Computed values

compound	space group	theory	volume [Å³/atom]
CuVF4	P21212	r²SCAN+U	11.9
monoclinic Ba3NF3	P21/m, No. 11	DFT-r2SCAN	22.8
tetragonal Fe4S3	I4/mmm, No. 139	r²SCAN+rVV10	14.3
orthorhombic Ca3RhBi3	Immm, No. 71	r²SCAN+rVV10	28.6